{"compound": "TaMoS3Se", "space_group": "R3m", "method": "LDA", "mean density of states in a window of roughly ±0.4 eV centred on E_F [states/eV per atom]": 0.376}
{"compound": "ordered PbSnSe0.5Te1.5", "space_group": "C2/m", "method": "r2SCAN", "remark": "doubtful", "average electron effective mass [m₀]": 0.13}
{"compound": "ZrTaIr2(110) surface", "space_group": "P4/mmm", "system": "10.5 Å film", "method": "HSE06", "work function [eV]": 4.18}
{"compound": "Bi2Sb4Se4Te5", "space_group": "Cm", "system": "two-dimensional (2D) nanosheet, 1 layer", "method": "N12", "remark": "doubtful", "electron affinity (EA) [eV]": 4.26}